Calculated properties

Formula  Symmetry  Case  Method  V/N [Å³ per atom]
tetragonal SrCuO₂  -  -  HSE12s+SOC  13.0
ZrTa2C  Cmmm  -  GGA-PBEsol  15.9
Fe₂Co₄AlGe  P4/nmm  -  r²SCAN  11.4
Ni₃AuC  Pm3̄m  -  r²SCAN  11.1
MgPt₄PdSb  P4/mmm  under biaxial strain of +0.75% in the (001) plane  MACE-MPA-0 (machine-learned potential)  17.3
NiSnSe3  C2/m  -  r2SCAN+rVV10  25.2
Ta₄Pd₃Au  Pm  under biaxial strain of +1% in the (100) plane  HSE  16.9
Sn₂GeS₃  C2/c  -  r²SCAN  23.2
Cu2Al3  P-3m1  +2.4% uniaxial strain along [1-100]  r²SCAN  14.7
PdAu₅Zn₄  Cmmm  -  GGA-PBEsol  15.3
Pb₂CdS₃  I4/mmm  under biaxial strain of +0.5% in the (110) plane  HSE  25.2
HfGe3  Cmcm  -  r²SCAN  18.0